Computed values

We ran r²SCAN0 on monoclinic Ba15CaHf16O48 (space group Cm) and found that its magnetization M is 0.00 μ_B/atom. When LiScGeO4 (space group Pnma) is calculated with an optimally tuned hybrid (PBE-based, with a spin-orbit correction), the calculated Eg^dir − Eg (optimally tuned hybrid) is 0.00 eV.